DFT results

aqueous-phase Si–Br cleavage through HF attack on a Si(SiH3)3–Br cluster representing silicon after halogen etching, microsolvated by 3 extra waters, 1 mol/L etchant, associative route by ωB97M-V/SMD//B3LYP-D4 (remark: this method missed its lab check; no saddle was found, so a constrained structure stands in for it) -> electronic energy of the second saddle point (Si-Br breaking) relative to the separated-reactant asymptote -62.6 kJ/mol
the aqueous cleavage of the Si-Si bond of Si(OH)-Si at a corner of a ten-atom cage cut from silicon and capped with H, as on a (111) face (a cluster model of silicon) by water (helped by H3PO4), 3 further explicit waters, etchant at 1 mol/L, associative path by ωB97M-V/SMD//B3LYP-D4 (remark: this method missed its lab check; no saddle was found, so a constrained structure stands in for it) -> electronic energy of TS2 (Si–Si bond cleavage) relative to separated reactants 56.4 kJ/mol
oxidation of the Si-C bond of Si(OH)2F-CH3, a molecular model of low-k SiOCH, by H2O2 with added F⁻ ion in aqueous solution, microsolvated by 3 additional waters, 1 M etchant with its components preassociated, oxidation via a stepwise route by ωB97M-V/SMD//B3LYP-D4 (remark: this method missed its lab check; probably too high, as this functional overestimates saddles with a long O-O bond) -> electronic energy of transition state 2 with respect to the isolated reactants, C-O formation, Si-C cleavage, O-O cleavage and H transfer 89.3 kJ/mol
wet-etch step in which aqueous H2O2 breaks the Sn-O bond of the SnO2 cluster model Sn(OH)3-OSn(OH)3 while keeping its own O-O bond, 3 extra explicit H2O, [etchant] = 1 M, incoming ligand coordinates to the metal first by ωB97M-V/SMD//B3LYP-D4 (remark: this method missed its lab check; includes the metal's uptake of water; the metal may hold too few waters; forms with a further bridge, which can be much lower, were left out) -> electronic energy change from the isolated reactants to transition state 2 (hydrogen transfer) -149.2 kJ/mol, electronic energy, with respect to the isolated reactants, of the second intermediate with the bond unbroken and a new group other than H2O bound to the metal centre -165.3 kJ/mol, electronic energy change from the isolated reactants to the product complex -131.1 kJ/mol
Si–Si bond breaking by F⁻ attack on SiH(SiH3)2-SiH3 in water (cluster model for Si), microsolvated by 4 extra waters, 1 mol/L etchant, associative route by ωB97M-V/SMD//B3LYP-D4 (remark: this method missed its lab check; no saddle was found, so a constrained structure stands in for it) -> electronic energy of TS2 (Si–Si bond cleavage) relative to separated reactants 50.3 kJ/mol, ΔE‡_elec (separated reactants → TS3, Si–O bond formation) 57.3 kJ/mol
aqueous cleavage of the Ge-Si bond of Ge(OH)-Si at a corner of a ten-atom cage cut from silicon and capped with H, as on a (111) face, with Si elsewhere (a cluster model of SiGe) by OH⁻, microsolvated by 3 extra waters, 1 mol/L etchant, associative route by ωB97M-V/SMD//B3LYP-D4 (remark: this method missed its lab check; no saddle was found, so a constrained structure stands in for it) -> electronic energy of the second saddle point (Ge-Si breaking) relative to the separated-reactant asymptote 2.4 kJ/mol
aqueous Cd–S oxidation reaction between H2O2 and the Cd(OH)(H2O)2–SH molecular cluster model of CdS, 3 additional explicit water molecules, 1 M etchant, stepwise oxidation by ωB97M-V/SMD//B3LYP-D4 (remark: this method missed its lab check; probably too high, as this functional overestimates saddles with a long O-O bond; includes the metal's uptake of water; the metal may hold too few waters) -> electronic energy of transition state 2 with respect to the isolated reactants, S-O formation, Cd-S cleavage, O-O cleavage and H transfer 50.2 kJ/mol